Compound; Space group; Case; Functional; Remark; Result
bare Ir(111) surface; -; "band of the antisymmetric deformation of CH3 bonded to N (the higher in wavenumber of 2 such; 2 modes per cell) at the reacting site after the step SiMe3* → SiMe2* + Me* (earlier: SiMe3(NMe2) dissociates at its bond to NMe2), simulation cell of 1.0 nm²"; PBEsol; "such values missed their lab check in r2SCAN+rVV10; the product may have lower forms"; harmonic wavenumber (intensity-weighted mean) 1396 cm-1
short-circuited Ru(0001)/ZrO₂(111)/Ru(0001) capacitor with a polar Pca2_1 film; -; 6 cation planes thick, hcp Ru strained to fit the film, abrupt single-domain model, polarization counted from cubic fluorite, with 1/2 O removed and 1/2 N added for each outermost cation at its top interface, polarized toward the top interface; LDA on r2SCAN+rVV10 geometries; the same calculation in HSE06 missed its lab check; "electron barrier (interface that the polarization points away from) 1.30 eV; electron barrier (interface that the polarization points toward) 1.19 eV; hole barrier (interface that the polarization points away from) 2.48 eV; hole barrier (interface that the polarization points toward) 2.59 eV"
aqueous ScF₂(H₂O)-NHSc(OH)₂(H₂O) + HF₂⁻ reaction (Sc–N cleavage, ScN cluster model); -; 1 M etchant, 3 more waters treated explicitly, bond from the metal to the incoming group forms first; ωB97M-V/SMD//B3LYP-D4; "this method missed its lab check; the change with temperature is unreliable; the metal has fewer neighbors than in many solids, so may react far more easily than its film; the metal may hold too few waters; ωB97M-V's barriers on metals are below measured ones; forms with a further bridge, which can be much lower, were left out"; "Gibbs energy barrier at 80 °C (largest rise from the reactants or any minimum reached first) 48.6 kJ/mol; log10 of the Eyring rate per bond in s⁻¹ (80 °C, 1 mol/L of etchant) 5.7"
wurtzite cadmium sulfide; -; Ir substitutional on Cd, under the most favourable growth conditions for the dopant, Δμ_Ir = 0 eV and Δμ_Cd = -0.7 eV relative to the elemental phases; r2SCAN+rVV10 with HSE06 band edges; "an unsure finite-size correction; not checked against measurements"; formation energy with Fermi level at valence band top (charge +3) 1.20 eV
β-Si₃N₄(0001) with NH₂ at 6.0 × 10¹⁴ cm⁻² and NH at 6.0 × 10¹⁴ cm⁻²; -; "reaction N-H* + N-Si(NH2)3* → (N)2Si(NH2)2* + NH3 (condensation; following N-H* + SiCl4 → N-SiCl3* + HCl and then N-SiCl3* + NH3 → N-SiCl2(NH2)* + HCl and then N-SiCl2(NH2)* + NH3 → N-SiCl(NH2)2* + HCl and then N-SiCl(NH2)2* + NH3 → N-Si(NH2)3* + HCl; the grafted Si is bonded to one NH of the surface), simulation cell of area 1.50 nm²"; r2SCAN+rVV10; -; "highest occupied level of the slab (after the step, with any gaseous product gone, relative to vacuum) -4.38 eV; lowest unoccupied level of the slab (after the step, with any gaseous product gone, relative to vacuum) -0.66 eV; change in the cell's outward dipole (after the step, with any gaseous product gone, from the surface before the step) -0.05 e Å"
tetragonal strontium titanate; I4/mcm; Os substitutional on Ti, spin magnetic moments of 0 and 1 μB in charge states +4 and +3, respectively; r2SCAN; "the carrier changes its orbital on the way; depends on the cell's size; may include a distortion of the host itself; such barriers missed their lab check, and real ones can be far lower"; "Marcus capture barrier (electron capture at charge +4) 0.59 eV; classical capture barrier from the configuration-coordinate curves (hole capture at charge +3) 0.01 eV; Marcus capture barrier (hole capture at charge +3) 0.02 eV"
amorphous indium gallium zinc oxide with an atomic ratio of In:Ga:Zn = 3:1:1; -; "Ga atom (with a share of the trapped electrons; neighbours O at 1.90, 1.99, 2.02 and 2.04 Å; nearest metal In at 2.85 Å; 1.82 Å from the defect) at an O vacancy (charge 0; the missing O was bonded to 1 In and 2 Ga; nearest metals In at 1.4 Å, Ga at 1.8 Å, Ga at 2.3 Å, In at 3.5 Å and In at 3.5 Å)"; r2SCAN; "not checked against measurements; a learned potential made the glass; it may ionize in a larger cell; with the core hole its sign may differ"; "initial-state Ga 1s binding-energy shift (relative to its element's mean in the defect-free film) 0.17 eV; initial-state Ga 1s binding-energy shift (relative to the same atom without the defect) 0.44 eV"
monoclinic HfO2; P21/c; Ba on Hf's site next to Ta on Hf's site, net spin 1 μB at charge +2 and 0 μB at charge +1; r2SCAN; one charge would lose its carrier to a band; "mass-weighted displacement ΔQ between the charge states (+2/+1) 3.08 amu^½ Å; largest displacement of an atom between the charge states (+2/+1) 0.17 Å"
β-gallium oxide; C2/m; vanadium substitutional on Ga, charge +1, spin 1/2, on the Ga site with 6 O at a mean 2.00 Å, about Cs symmetry, nucleus: Ga with 4 O at 1.82 to 1.87 Å, 3.32 Å from the atom with the most spin, mean of 2 alike; HSE06; -; "quadrupole coupling eQVzz/h of ⁶⁹Ga 17.6 MHz; field-gradient asymmetry η 0.10; net spin on the atom (in its Voronoi cell) 0.004 electrons; net s spin on the atom (in its PAW sphere) 0.002 electrons; net p spin on the atom (in its PAW sphere) 0.003 electrons"
Ta2Si; I4/mcm; free-standing 0.73 nm thick (110) film, 7 atomic layers, both faces Ta-terminated and cut 0.75 Å above the next Si layer, 300 K, current along [1-1-1]; r2SCAN; not checked against measurements; "ballistic conductance per width 5.35 G₀/nm; ballistic conductance per cross-sectional area 0.570 ×10¹⁵ S/m²; ratio to the bulk's ballistic conductance per area 1.25; ratio to the bulk's conductivity (at the same constant relaxation time) 1.29"
α-cristobalite SiO₂(101) surface with 4.9 NH₂ groups per nm²; -; "surface N atom (bonded to 2 H and Si, and to Al of the adsorbate; donating an H bond to N; 0.4 Å below the adsorbate-free surface's top heavy atom) beside the adsorbed product of the step N-H* + AlCl3 → N-AlCl2* + HCl, coverage 0.61 × 10¹⁴ cm⁻²"; PBEsol ΔSCF on r2SCAN+rVV10 geometries; "its lab check passed, but had no case like this; one of several forms of this termination; the surface is metastable, as it has a lower form; the product may have lower forms"; core-level N 1s binding energy (from the vacuum level of the adsorbate-free surface, calibrated to one measured line) 404.40 eV
bare AlN(10-10); -; C atom (bonded to O and Co, and to N of the surface) of intact adsorbed CoCp(CO)2, coverage 1.08 per nm²; r2SCAN+rVV10; -; "bond length C-O 1.30 Å; bond length C-Co 1.90 Å; bond length C-N (to the surface) 1.37 Å; height above the adsorbate-free surface's top heavy atom 1.3 Å"
α-alumina; R3̄c; Mg substitutional on Al paired with an Y substitutional on Al, charge 0, spin 1/2, about C1 symmetry, nucleus: Y with 8 O at 2.07 to 3.05 Å, part of the defect, 4.12 Å from the atom with the most spin; PBEsol on HSE06 geometries; the isotropic part lacks core polarization; "isotropic ⁸⁹Y hyperfine coupling a -8.29 MHz; axial ⁸⁹Y hyperfine coupling b (A∥ = a + 2b) -5.96 MHz"
aqueous conversion of [VO(SO4)(H2O)4] (distorted octahedral, doublet, ligand bound by 1 sulfuryl O) to [VO(SO4)(H2O)3] (octahedral, doublet, ligand bound by 2 sulfuryl O); -; "balanced by liquid water; ligand, in any protonation state: sulfate"; PBE0-D3(BJ)/SMD//B3LYP-D4 with no outer waters; not checked against measurements; standard Gibbs energy change at 25 °C 1.8 kJ/mol
amorphous In-Ga-Zn oxide (In:Ga:Zn = 1:1:4); -; "O atom (bonded to 1 Ga and 3 Zn; 3.81 Å from the defect) at interstitial H (charge -1; as H on metal; nearest metals Zn at 1.8 Å, Ga at 1.8 Å, Zn at 2.2 Å, Zn at 2.5 Å and Zn at 2.7 Å)"; LAK on r2SCAN geometries; "such values missed their lab check; a learned potential made the glass; usually not the lowest form at this charge"; quadrupole coupling C_Q of ¹⁷O -1.94 MHz
LaCl3(10-10); -; reaction LaBr2* + Cl* + HBr(g) → LaBr3* + HCl(g) at a top La atom (originally bonded to 8 Cl), 1.96 nm² cell; ωB97M-V//r2SCAN+rVV10; not checked against measurements; reaction energy of the ligand's uptake -0.03 eV
ZnS in the NaCl (B1) structure containing 41.7% calcium on the metal sites; -; fully relaxed, single Zn₂₈Ca₂₀S₄₈ SQS; LDA; not checked against measurements; lattice constant a 5.307 Å
the gas-phase protolysis Si(CH3)3(N(CH3)2) + CH3C(O)OH → Si(CH3)3(OC(CH3)(O)) + HN(CH3)2; -; -; PW6B95-D3(BJ)//ωB97X-D3(BJ); -; reaction enthalpy at 298 K -51.3 kJ/mol
clean InAs(110); -; reaction ZnEt2 → ZnEt* + Et* (dissociative adsorption), surface supercell of 1.57 nm²; HSE06-D3(BJ)//r2SCAN+rVV10; r2SCAN+rVV10 missed its lab check on barriers; "activation barrier (from the adsorbed state) 0.31 eV; transition-state energy (relative to the separated reactants) -0.82 eV; reverse barrier 0.61 eV; overall barrier (largest rise from any state to a later one) 0.31 eV"
a shorted capacitor of polar (Pca21) Hf0.5Zr0.5O2 (001) between W(110) electrodes; -; 8 cation planes thick, ordered alloy, at -1% biaxial strain, bcc W strained to fit the film, abrupt single-domain model, polarization counted from cubic fluorite; PBEsol on r2SCAN+rVV10 geometries; not checked against measurements; out-of-plane electric field in the film (negative if it opposes the polarization) 2.1 MV/cm
cubic ZnS (F-43m) with In on 3.12% of the Zn sites (8.0×10²⁰ cm⁻³); -; periodic array of neutral dopants, at the undoped r2SCAN lattice, no spin-orbit coupling; r2SCAN; "not checked against measurements; its carriers are neither clearly free nor bound"; "magnetic moment per dopant 0.94 μB; magnetic moment on In 0.31 μB; magnetic moment on In's neighbors 0.37 μB"
amorphous Ga-Zn oxide (Ga:Zn = 5:1); -; O atom (bonded to 3 Ga at 1.85 to 1.89 Å) (the 3rd highest in coupling of 4 such), defect-free, quenched sample 8; HSE06 on r2SCAN geometries; "such values missed their lab check; a learned potential made the glass"; quadrupole coupling C_Q of ¹⁷O 5.87 MHz
oxygen-doped cubic BN (space group F-43m), 1.56% N-site substitution, 1.3×10²¹ cm⁻³; -; regularly spaced neutral dopants, constrained to the pristine r2SCAN cell, no SO coupling; LAK on r2SCAN geometries; "not checked against measurements; the mass is rough, as the band is strongly mixed"; band velocity relative to the undoped band's (corrected for the array's band folding, at the Fermi surface) 0.97
reactant complex of the gas-phase ligand exchange Ti(CH3CH(CH3)O)4 + Al(CH3)3 → Ti(CH3CH(CH3)O)3(CH3) + Al(CH3CH(CH3)O)(CH3)2; -; spin multiplicity 1; PW6B95-D3(BJ)//ωB97X-D3(BJ); not checked against measurements; enthalpy at 298 K relative to the separated reactants -110.3 kJ/mol
a-InZnO (In:Zn = 1:5); -; O atom (neighbours Zn at 2.01 Å (which has 4 O), Zn at 2.01 Å (4 O), In at 2.16 Å (5 O), In at 2.27 Å (6 O)), sample 1, generated by quenching, no defect introduced, smeared by 1 eV, energy axis anchored to the peak position measured for ZnO; r2SCAN with half a core hole; "not checked against measurements; a learned potential made the glass"; "peak cross-section of the O K-edge absorption (1st of 2 peaks) 1.05 Mb; peak cross-section of the O K-edge absorption (2nd of 2 peaks) 1.32 Mb"
the third transition state in the aqueous cleavage of the Zn-O bond of Zn(OH)(H2O)2-OZn(OH)(H2O)2 (a cluster model of an oxide of In, Ga, Zn or Sn, such as IGZO or ITO) by H2PO4⁻; -; "3 further explicit waters, etchant at 1 mol/L, a path on which the metal first binds the new group; at this point: Zn-O breaks"; B3LYP-D4/C-PCM; -; magnitude of the imaginary frequency 51 cm-1
reaction NH₃* + F* → NH₂* + HF* on Al/Cu-terminated θ-CuAl₂(101); -; -; harmonic transition-state theory on optB88-vdW//rev-vdW-DF2; the same calculation in rev-vdW-DF2 missed its lab check on barriers; log10 of the backward rate constant in s⁻¹ (300 °C, per site at unit coverages) 11.2
the aqueous cleavage of the Si-Br bond of Si(SiH3)3-Br (a cluster model of silicon after a halogen's etch) by HF; -; 1 further explicit water, etchant at 1 mol/L, associative path; ωB97M-V/C-PCM//B3LYP-D4; "this method missed its lab check; the change with temperature is unreliable"; log10 of the Eyring rate per bond in s⁻¹ (80 °C, 1 mol/L of etchant) 4.8
zirconium nitride; Fm3̄m; vacancy-mediated In diffusion, substituting for N, as a complex with a vacant N site; r2SCAN; -; "Bader charge of In (in the lowest state) -1.44 e; magnetic moment of In (in the lowest state) 0 μB; relaxation volume (in the lowest state) 22.2 Å³; shortest In-Zr distance (in the lowest state) 2.52 Å; shortest In-N distance (in the lowest state) 3.25 Å"
aqueous species Sn(C₂O₄)₂²⁻; -; "distorted seesaw, singlet, ligand bound by 4 carboxyl O; ligand, in any protonation state: oxalate"; ωB97M-V/SMD//B3LYP-D4 with no outer waters; -; "intrinsic atomic orbital charge on Sn 1.12 e; mean intrinsic atomic orbital charge per oxalate ligand -1.56 e"
cubic BAs; F-43m; Mo on B's site, neutral, 1 unpaired electron, 1e20 defects/cm³, 300 K, relaxation-time approximation; HSE06 (partly with r2SCAN force constants) + T-matrix and Boltzmann transport; "the same calculation in r2SCAN missed its lab check; leaves out scattering by the defect's spin or reorientation; rough, as its electronic state depends on the k-points"; "phonon frequency (below which 50% of the heat is carried) 3.6 THz; phonon mean free path (below which 50% of the heat is carried) 160 nm"
amorphous indium gallium zinc oxide with an atomic ratio of In:Ga:Zn = 3:2:1; -; "In atom (bonded to 5 O; 3.73 Å from the defect) at an O vacancy holding one H (charge +1; as H on metal; the missing O was bonded to 2 In, 1 Ga and 1 Zn; nearest metals Ga at 1.9 Å, Zn at 2.1 Å, In at 2.3 Å, In at 2.7 Å and In at 3.2 Å)"; r2SCAN; "not checked against measurements; a learned potential made the glass; without the cell's charged background, about 0.2 eV higher per unit of positive charge; with the core hole its sign may differ"; "initial-state In 1s binding-energy shift (relative to its element's mean in the defect-free film) -0.03 eV; initial-state In 1s binding-energy shift (relative to the same atom without the defect) -0.04 eV"